Relaxed structures from a DFT study of AlH3 adsorbed on Al-terminated NiAl(100)

They can include metastable forms and reference structures, such as a clean host or a free molecule. Learned potentials proposed many of the starting structures, and made any amorphous part.

A slab (Al49H3Ni36), relaxed in rev-vdW-DF2 with the first 48 atoms held:
88
Lattice="10.3862 0 0 -3.9947 9.5872 0 0 0 25" pbc="T T F"
Al 1.997 0.4 6
Al 5.992 1.198 6
Al -0.399 1.997 6
Al 3.595 2.796 6
Al 7.59 3.595 6
Al 1.198 4.394 6
Al 5.193 5.193 6
Al -1.198 5.992 6
Al 2.796 6.791 6
Al 6.791 7.59 6
Al 0.399 8.389 6
Al 4.394 9.188 6
Ni 0 0 7.44
Ni 3.995 0.799 7.44
Ni 7.989 1.598 7.44
Ni 1.598 2.397 7.44
Ni 5.593 3.196 7.44
Ni -0.799 3.995 7.44
Ni 3.196 4.794 7.44
Ni 7.19 5.593 7.44
Ni 0.799 6.392 7.44
Ni 4.794 7.19 7.44
Ni -1.598 7.989 7.44
Ni 2.397 8.788 7.44
Al 1.997 0.4 8.881
Al 5.992 1.198 8.881
Al -0.399 1.997 8.881
Al 3.595 2.796 8.881
Al 7.59 3.595 8.881
Al 1.198 4.394 8.881
Al 5.193 5.193 8.881
Al -1.198 5.992 8.881
Al 2.796 6.791 8.881
Al 6.791 7.59 8.881
Al 0.399 8.389 8.881
Al 4.394 9.188 8.881
Ni 0 0 10.321
Ni 3.995 0.799 10.321
Ni 7.989 1.598 10.321
Ni 1.598 2.397 10.321
Ni 5.593 3.196 10.321
Ni -0.799 3.995 10.321
Ni 3.196 4.794 10.321
Ni 7.19 5.593 10.321
Ni 0.799 6.392 10.321
Ni 4.794 7.19 10.321
Ni -1.598 7.989 10.321
Ni 2.397 8.788 10.321
Al 1.984 0.389 11.767
Al 5.983 1.198 11.782
Al -0.402 1.985 11.762
Al 3.6 2.812 11.767
Al 7.601 3.579 11.769
Al 1.209 4.401 11.762
Al 5.2 5.19 11.77
Al -1.179 5.988 11.769
Al 2.774 6.793 11.751
Al 6.796 7.585 11.77
Al 0.397 8.397 11.782
Al 4.383 9.208 11.751
Ni 3.93 0.842 13.238
Ni 1.602 2.394 13.21
Ni -0.758 3.968 13.21
Ni 3.227 4.836 13.241
Ni 7.205 5.583 13.181
Ni 4.749 7.22 13.16
Ni 6.364 9.542 13.242
Ni 7.974 1.598 13.303
Ni 5.614 3.198 13.271
Ni 0.794 6.405 13.303
Ni -1.592 7.968 13.271
Ni 2.42 8.772 13.271
Al 1.948 0.391 14.61
Al 5.942 1.186 14.609
Al -0.373 1.987 14.595
Al 3.584 2.845 14.61
Al 7.626 3.618 14.621
Al 1.218 4.374 14.595
Al 5.253 5.211 14.649
Al -1.205 5.95 14.621
Al 2.79 6.775 14.627
Al 6.797 7.528 14.65
Al 0.391 8.439 14.609
Al 4.406 9.2 14.626
H 3.107 6.845 16.295
H 4.464 8.88 16.295
Al 4.869 7.14 16.599
H 4.913 7.112 18.192

A slab (Al49H3Ni36), relaxed in rev-vdW-DF2 with the first 48 atoms held:
88
Lattice="10.3862 0 0 -3.9947 9.5872 0 0 0 25" pbc="T T F"
Al 1.997 0.4 6
Al 5.992 1.198 6
Al -0.399 1.997 6
Al 3.595 2.796 6
Al 7.59 3.595 6
Al 1.198 4.394 6
Al 5.193 5.193 6
Al -1.198 5.992 6
Al 2.796 6.791 6
Al 6.791 7.59 6
Al 0.399 8.389 6
Al 4.394 9.188 6
Ni 0 0 7.44
Ni 3.995 0.799 7.44
Ni 7.989 1.598 7.44
Ni 1.598 2.397 7.44
Ni 5.593 3.196 7.44
Ni -0.799 3.995 7.44
Ni 3.196 4.794 7.44
Ni 7.19 5.593 7.44
Ni 0.799 6.392 7.44
Ni 4.794 7.19 7.44
Ni -1.598 7.989 7.44
Ni 2.397 8.788 7.44
Al 1.997 0.4 8.881
Al 5.992 1.198 8.881
Al -0.399 1.997 8.881
Al 3.595 2.796 8.881
Al 7.59 3.595 8.881
Al 1.198 4.394 8.881
Al 5.193 5.193 8.881
Al -1.198 5.992 8.881
Al 2.796 6.791 8.881
Al 6.791 7.59 8.881
Al 0.399 8.389 8.881
Al 4.394 9.188 8.881
Ni 0 0 10.321
Ni 3.995 0.799 10.321
Ni 7.989 1.598 10.321
Ni 1.598 2.397 10.321
Ni 5.593 3.196 10.321
Ni -0.799 3.995 10.321
Ni 3.196 4.794 10.321
Ni 7.19 5.593 10.321
Ni 0.799 6.392 10.321
Ni 4.794 7.19 10.321
Ni -1.598 7.989 10.321
Ni 2.397 8.788 10.321
Al 5.976 1.185 11.745
Al 3.585 2.787 11.747
Al 7.585 3.608 11.746
Al 1.999 0.382 11.782
Al -0.404 1.986 11.758
Al 1.197 4.404 11.762
Al 5.201 5.208 11.757
Al -1.197 6.012 11.783
Al 2.803 6.795 11.771
Al 6.807 7.596 11.792
Al 0.392 8.383 11.805
Al 4.406 9.178 11.767
Ni 7.948 1.602 13.171
Ni 1.577 2.413 13.216
Ni 5.578 3.183 13.158
Ni -0.812 3.972 13.205
Ni 3.218 4.791 13.196
Ni 2.433 8.792 13.232
Ni 0.003 -0.001 13.285
Ni 3.985 0.796 13.259
Ni 7.193 5.605 13.269
Ni 0.809 6.391 13.283
Ni 4.802 7.194 13.295
Ni -1.569 7.996 13.428
Al 1.973 0.515 14.624
Al 5.983 1.225 14.596
Al -0.459 2.024 14.6
Al 3.612 2.816 14.579
Al 7.547 3.566 14.575
Al 1.225 4.369 14.599
Al 5.2 5.15 14.6
Al -1.174 5.873 14.618
Al 2.815 6.762 14.618
Al 4.384 9.234 14.616
Al 6.759 7.583 14.665
Al 0.539 8.421 14.711
H 2.004 0.212 16.288
H -1.264 6.159 16.283
Al -1.417 8.022 16.299
H -3.149 7.672 16.373

A slab (Al49H3Ni36), relaxed in rev-vdW-DF2 with the first 48 atoms held:
88
Lattice="10.3862 0 0 -3.9947 9.5872 0 0 0 25" pbc="T T F"
Al 1.997 0.4 6
Al 5.992 1.198 6
Al -0.399 1.997 6
Al 3.595 2.796 6
Al 7.59 3.595 6
Al 1.198 4.394 6
Al 5.193 5.193 6
Al -1.198 5.992 6
Al 2.796 6.791 6
Al 6.791 7.59 6
Al 0.399 8.389 6
Al 4.394 9.188 6
Ni 0 0 7.44
Ni 3.995 0.799 7.44
Ni 7.989 1.598 7.44
Ni 1.598 2.397 7.44
Ni 5.593 3.196 7.44
Ni -0.799 3.995 7.44
Ni 3.196 4.794 7.44
Ni 7.19 5.593 7.44
Ni 0.799 6.392 7.44
Ni 4.794 7.19 7.44
Ni -1.598 7.989 7.44
Ni 2.397 8.788 7.44
Al 1.997 0.4 8.881
Al 5.992 1.198 8.881
Al -0.399 1.997 8.881
Al 3.595 2.796 8.881
Al 7.59 3.595 8.881
Al 1.198 4.394 8.881
Al 5.193 5.193 8.881
Al -1.198 5.992 8.881
Al 2.796 6.791 8.881
Al 6.791 7.59 8.881
Al 0.399 8.389 8.881
Al 4.394 9.188 8.881
Ni 0 0 10.321
Ni 3.995 0.799 10.321
Ni 7.989 1.598 10.321
Ni 1.598 2.397 10.321
Ni 5.593 3.196 10.321
Ni -0.799 3.995 10.321
Ni 3.196 4.794 10.321
Ni 7.19 5.593 10.321
Ni 0.799 6.392 10.321
Ni 4.794 7.19 10.321
Ni -1.598 7.989 10.321
Ni 2.397 8.788 10.321
Al 5.998 1.219 11.746
Al 3.6 2.809 11.748
Al 0.386 8.389 11.747
Al 1.988 0.387 11.757
Al -0.4 1.99 11.77
Al 7.592 3.605 11.807
Al 1.188 4.392 11.762
Al 5.21 5.198 11.783
Al -1.217 5.983 11.783
Al 2.805 6.799 11.758
Al 6.792 7.572 11.793
Al 4.407 9.181 11.766
Ni 4.001 0.818 13.162
Ni 8.001 1.562 13.231
Ni 1.609 2.377 13.195
Ni 3.17 4.807 13.218
Ni 0.814 6.411 13.206
Ni 2.378 8.826 13.171
Ni 5.591 3.207 13.262
Ni -0.795 3.986 13.282
Ni 4.795 7.188 13.285
Ni -1.609 7.983 13.268
Ni 6.391 9.578 13.291
Ni 7.195 5.563 13.43
Al 2.038 0.408 14.6
Al 5.966 1.196 14.595
Al -0.365 1.99 14.617
Al 3.583 2.773 14.581
Al 1.23 4.377 14.6
Al 5.075 5.172 14.624
Al -1.081 6.015 14.619
Al 2.748 6.837 14.599
Al 0.41 8.439 14.574
Al 4.349 9.179 14.617
Al 7.616 3.452 14.714
Al 6.785 7.623 14.667
H 5.367 5.265 16.288
Al 7.227 5.413 16.298
H -1.386 5.991 16.284
H 6.886 7.147 16.376
